Simulation summary

| Compound | Space group | Method | Remark | Result |
|---|---|---|---|---|
| In1 La3 O6 | Cmc2_1 | DFT (r2SCAN) | signs depend on the cell's orientation | clamped-ion electro-optic coefficient r33 0.49 pm/V; clamped-ion electro-optic coefficient r51 -0.24 pm/V; clamped-ion electro-optic coefficient r13 -0.25 pm/V; clamped-ion electro-optic coefficient r42 -0.03 pm/V; clamped-ion electro-optic coefficient r23 -0.03 pm/V |
| Ca4BiPO | I4mm | DFT (r2SCAN) | signs depend on the cell's orientation | clamped-ion electro-optic coefficient r13 0.19 pm/V; clamped-ion electro-optic coefficient r33 -0.61 pm/V; clamped-ion electro-optic coefficient r51 0.21 pm/V |